DFT results

When BaCuGa3 (#63) is calculated with DFT-r2SCAN, the n(Ba 5p) per atom summed over filled states is 5.9, the centroid of the occupied Ba 5p PDOS (EF = 0) is -13.24 eV, the n(Cu 3d) per atom summed over filled states is 9.7, the centroid of the occupied Cu 3d PDOS (EF = 0) is -3.03 eV, the n(Ga 4s) per atom summed over filled states is 1.3 and the centroid of the occupied Ga 4s PDOS (EF = 0) is -5.89 eV.